Calculations on a 2D form of boron nitride (BN) (P-6m2) (1 layer) with r²SCAN yield an electron affinity of 0.81 eV. Experiment gives BN (cubic, F-43m) an electron affinity of -0.3 eV.
With r²SCAN, we obtain for the (11-20) surface of LiGaAsI (R3m) (10.4 Å film) an electron affinity of 3.90 eV.